Q: What does HSE06 give for Ag at the Si position (Ag_Si) in 4H-SiC (lattice site of multiplicity 2 and Wyckoff letter b, bonded to 4 C, bond lengths averaging 1.89 Å)?
A: The distance from the Ag atom to its nearest neighbour, C (charge +1) is 2.12 Å, the displacement of the Ag atom from the lattice site (charge +1) is 0.01 Å, the distance from the Ag atom to its nearest neighbour, C (charge 0) is 2.13 Å, the displacement of the Ag atom from the lattice site (charge 0) is 0.01 Å, the distance from the Ag atom to its nearest neighbour, C (charge -1) is 2.12 Å and the displacement of the Ag atom from the lattice site (charge -1) is 0.05 Å.